First-principles data

Formula & Space group & Functional & Remark & Alloy formation enthalpy from the P63mc parent compounds GaN and AlN [meV/atom] \\
\hline
AlGa7N8 & P3m1 & PBE+D3(BJ) & doubtful: it includes the strain energy of another functional's geometry & 1.493 \\
AlGaN$_{2}$ & Cm, no. 8 & WC & - & -0.601 \\